Calculations on a neutral vacant Cd site (Va_Cd) in hexagonal cadmium(II) sulfide (sulfur-rich, 36 atoms/cell) with PET-OMat-S (machine-learned potential) yield a ΔE_f of 2.4 eV.